## monoclinic Co3NiSe4S4 (C2/m, monoclinic)
r²SCAN+rVV10 results
E_form: -0.4 eV/atom